a-HfO2 with a surface OH coverage of 6.7 per nm², reaction O-H* + LaCp3 → O-La(C5H5)2* + CpH (LaCp3 = tris(cyclopentadienyl)lanthanum) at a full inhibitor layer of (dimethylamino)trimethylsilane (bound by SiMe3(NMe2) + H* → SiC3H9* + C2H7N; 2.5 per nm²), 1.19 nm² slab cell, gas phase at 10 Pa; transition-state theory on HSE06-D3(BJ)//r²SCAN+rVV10 (remark: not checked against measurements; one patch of a glass that a learned potential made; with estimated vibrations); Arrhenius activation energy at 250 °C, relative to the adsorbed state: 2.13 eV; log10 of the surface reaction rate constant relative to the adsorbed state, k in s⁻¹, T = 250 °C: -9.0; log10 of the reverse rate constant in s⁻¹ at 250 °C: 8.9; log10 of the reaction probability per surface collision at 250 °C: -15.7
pristine Mo(110), reaction [C6H5N]H* + Si(NCO)4 → [C6H5N]Si(NCO)3* + HNCO at a full inhibitor layer of aniline (bound by aniline → C6H6N* + ½ H2; 2.6 per nm²), 1.54 nm² slab cell, gas phase at 10 Pa; transition-state theory on optB88-vdW//r²SCAN+rVV10 (remark: not checked against measurements; a higher saddle may lie on the way; no saddle was found; the products lie above the transition state; with estimated vibrations); log10 of the reaction probability per surface collision at 250 °C: -11.0
amorphous Ta2O5 with 4.7 OH per nm², carrying the product of O-H* + Ru(acac)3 → O-Ru(acac)2* + Hacac, reaction Ru(acac)2* + H2 → RuH(acac)* + Hacac, 1.27 nm² cell, gas at 10 Pa; transition-state theory on rev-vdW-DF2//r²SCAN+rVV10 (remark: not checked against measurements; a higher saddle may lie on the way; an unconfirmed saddle; from a constrained structure, not a true saddle; one patch of a glass that a learned potential made; the slab has a lower form); Arrhenius activation energy at 250 °C, relative to the adsorbed state: 1.32 eV; log10 of the surface reaction rate constant relative to the adsorbed state, k in s⁻¹, T = 250 °C: -0.1
pristine Ru(0001), reaction Ru(EtCp)2 → C14H17Ru* + H* (by C-H scission; Ru(EtCp)2 = bis(ethylcyclopentadienyl)ruthenium) at a full inhibitor layer of 1-octanethiol (bound by OctSH → C8H17S* + ½ H2; 5.7 per nm²), less one molecule per cell,, cell footprint 1.57 nm²; rev-vdW-DF2//r²SCAN+rVV10 (remark: not checked against measurements; an unconfirmed saddle; the reference layer relaxed to a lower form); saddle-point energy relative to the isolated reactants: 1.51 eV; reaction barrier from the adsorbed state: 2.00 eV; inhibitor-induced shift in transition-state energy (inhibited minus uninhibited surface, each at its best site): 3.34 eV